DFT results

tetragonal Pt₆ZnAl (P4/mmm) by PBE → D_calc 17.37 g cm⁻³, mean nearest-neighbour distance 2.762 Å, cell parameter a 5.557 Å, c 3.909 Å, avg. NN distance at the Al site (12 neighbors) 2.766 Å
monoclinic Sn₃GeSi₂N₈ (Pm), -0.75% biaxial strain in the (001) plane by PBE → calculated smallest direct gap 1.264 eV
trigonal InBiS₂ (P3m1) by LDA → calculated energy gap 1.01 eV
tetragonal NaAgSe (P4/nmm) by PET-MAD-S 1.6 (machine-learned potential) → stiffness matrix element C44 16.99 GPa, VRH Poisson's ratio 0.305, longitudinal sound speed in the polycrystalline material 3.366 km/s, aggregate shear-wave velocity VS 1.782 km/s, Debye temperature from elastic constants 211.8 K